DFT results

Within r2SCAN+rVV10, trigonal RbCa2AsBr2 [P-3m1, #164] is found to have a net magnetic moment μ of 0.00 μ_B/atom.

Within r²SCAN, tetragonal CsNi30Be16As2 [P4/mmm, #123] is found to have a V/N of 10.4 A^3/atom.

trigonal Ta7V12WS38 [P3, #143] was studied in r²SCAN (remark: the magnetic order is undecided), where its net magnetic moment μ equals 0.00 μ_B/atom.

Within HSE, orthorhombic BiMg2O2(PO4) [Cmcm, #63] is found to have a computed minimum direct band gap of 5.11 eV.

Ac4Co3MoO12 [P21/c] (ion: O, by: vacancy, directions: 3) was studied in r2SCAN+U (on a learned potential's structures, which DFT didn't relax again where its forces were small, with any size correction from that potential's own relaxations) (remark: here with no correction for the supercell's size), where its oxygen vacancy migration energy for three-dimensional diffusion equals 0.30 eV.

monoclinic BaLaGaTiO6 [P21/m, #11] was studied in r²SCAN, where its computed minimum direct band gap equals 3.53 eV.

Within r²SCAN, orthorhombic Ba6La3Cu6Ta3O25 [Pmmm, #47] is found to have a formation energy from the elements of -2.60 eV atom⁻¹.

orthorhombic CaY2ScAl3HfO12 [Ibca, #73] was studied in HSE, where its computed minimum direct band gap equals 6.19 eV.

rhombohedral TbH2Cl [R-3m, #166] was studied in HSE06+D3 (remark: 4f levels left out), where its computed minimum direct band gap equals 2.65 eV and its computed SOC-corrected band gap equals 2.43 eV.

Within r²SCAN, tetragonal BaLa4Si3 [I4/mcm, #140] is found to have a mass per unit volume of 5.47 g/cc, a signed distance to the hull of all other phases (positive above) of 73 meV per atom, a cohesive energy of 4.56 eV atom⁻¹ and a D(EF) of 0.50 per eV per atom.

hexagonal Zr4InC2 [P63/mmc, #194] was studied in r²SCAN, where its formation energy from the elements equals -0.78 eV atom⁻¹.

Within r²SCAN, the (2 2 1) surface of tetragonal CoCuBe2 [P4/mmm, #123] is found to have a surface formation energy of 2.55 J m⁻².

Within HSE, Ga23Sn2As23 [Pmm2] is found to have a computed VBM–CBM gap of 0.65 eV.

Within r²SCAN, rhombohedral Na3Cu3P2 [R-3m, #166] is found to have an electronic contribution to the dielectric constant from r2SCAN of 11.89.

monoclinic BiTi2O4 [C2/c, #15] was studied in r²SCAN, where its V/N equals 16.2 A^3/atom.

Ta4W18SbP [P4mm] was studied in GGA-PBEsol, where its net magnetic moment μ equals 0.00 μ_B/atom.

Within r²SCAN, the (10-1) surface of SnIrCl5 [P21] is found to have a surface formation energy of 0.02 J m⁻².

triclinic TlSr2ScV2O10 [P-1, #2] was studied in HSE, where its computed minimum direct band gap equals 4.66 eV.

tetragonal Rh4Pd4Zn6Te [P4mm, #99] was studied in r²SCAN, where its shear modulus equals 55 GPa and its Young's modulus equals 148 GPa.

Within r²SCAN, monoclinic NaCa2LaFe2O6(TeO3) [P21, #4] is found to have a net magnetic moment μ of 0.00 μ_B/atom.

RuTeSe [R-3] (no spin) was studied in r2SCAN+rVV10, where its V/N equals 19.9 A^3/atom.

monoclinic CsNaCa6Ge2As2 [P2/m, #10] (face: (2 1 1)) was studied in r²SCAN, where its average surface energy of the equilibrium crystal shape equals 0.18 J m⁻², its relative area of the most exposed facet family in the Wulff construction equals 72 %, its Wulff shape flatness equals 4.9, its elongation of the crystal's equilibrium form equals 1.02, its sphericity of the equilibrium crystal shape equals 0.60 and its formation energy at a particle size of 5 nm equals -0.775 eV atom⁻¹.

Within r²SCAN, the (0001) surface of Li5Si2 [R-3m] (remark: on (0001), N next to Li, H to Li and Si) is found to have a r2SCAN activation energy for NH3 dissociation from the gas phase of 0.17 eV, a DFT-r2SCAN reaction barrier for NH3 dissociation from the adsorbed molecular precursor of 0.85 eV, a TS energy for NH3 bond scission calculated with the r2SCAN meta-GGA of 0.17 eV and a dissociative chemisorption energy of NH3 with fragments on neighbouring sites at the r²SCAN level of -0.89 eV.

orthorhombic SrCaCu2Al [Imm2, #44] was studied in r²SCAN, where its V/N equals 22.9 A^3/atom.

NiCu31Ge4 [Pm] was studied in r²SCAN, where its net magnetic moment μ equals 0.00 μ_B/atom.

Within HSE06+D3, hexagonal Cs2NaSb [P63/mmc, #194] is found to have a formation energy from the elements of -0.52 eV atom⁻¹.

monoclinic Na6MgCd3Sb2O12 [P2, #3] was studied in r²SCAN, where its formation energy from the elements equals -1.81 eV atom⁻¹.

Zn5S3F4 [C2221] was studied in r2SCAN with spin-orbit coupling, where its VB-edge spin splitting Δv from r2SCAN equals 0.000 meV, its linear spin-splitting coefficient at the valence band maximum (r2SCAN) equals 0.03 eV Å, its Rashba character of the spin texture around the valence band maximum in r²SCAN equals 0.00 %, its conduction-band-edge spin splitting calculated with r²SCAN equals 0.000 meV and its linear spin-splitting coefficient at the conduction band minimum (r2SCAN) equals 0.00 eV Å.

Within r²SCAN, Heusler Pd2MnIn is found to have a bulk modulus of 137 GPa.

Cs2Mn4Se5 [I4/m] was studied in HSE, where its computed minimum direct band gap equals 3.33 eV.

Sr2SF2 [I4/mmm] was studied in r2SCAN+rVV10, where its shear modulus equals 26 GPa and its Young's modulus equals 68 GPa.

triclinic CsRbLa2Th2Ti2O12 [P1, #1] was studied in r²SCAN, where its computed VBM–CBM gap equals 3.48 eV.